| Compound | Space group | System | Method | Result |
|---|---|---|---|---|
| La4FeCuCo2Ge8 | Cm | -1.5% biaxial strain in the (001) plane | r2SCAN meta-GGA | maximum distance from La to its first-shell neighbors 3.721 Å; (001) out-of-plane strain 1.183 % |
| LaYAl2O6 | Imm2 | - | r2SCAN meta-GGA | maximum distance from La to its first-shell neighbors 2.956 Å |